First-principles data

gas-phase DEA reaction CH2FO + e⁻ → CH2F⁻ + O, parent molecule: fluoromethoxy radical
functional: PBE0-D3(BJ)//ωB97X-D3(BJ)
remark: not checked against measurements
minimum energy thermochemically required for the reaction at 0 K: 4.40 eV

gaseous Si(CH2SiMe3)(OMe)3⁺, doublet, in loosely held pieces, cation of: trimethoxy(trimethylsilylmethyl)silane
functional: ωB97X-D3(BJ)
zero-point energy E_ZP: 7.242 eV

O_C substitutional defect in the TaC(001)/m-HfO2(001)/TaC(001) heterostructure, 1.1 Å from the outermost electrode layer at interface 1, site with 1 Hf + 5 Ta nearest neighbours, areal density 7.5×10¹³ cm⁻²
functional: HSE06 hybrid DFT
remark: one site in one model; the defect moves or rebonds away from this site; includes another atom's leaving its site; includes a wider rearrangement of the stack; not checked against measurements
formation energy at the electrode's Fermi level (against O2 molecules and graphite): -3.43 eV

slab model of the monoclinic Hf0.5Zr0.5O2 (-101) surface (P21/c, free-standing, 8 cation layers), alternating Hf and Zr planes, 1 O replaced by NH per 35 Å² cell on each surface
functional: r2SCAN on r2SCAN+rVV10 geometries
remark: not checked against measurements; sensitive to the arrangement of H
absolute electrostatic potential energy difference between the vacuum regions on either side of the slab: 0.01 eV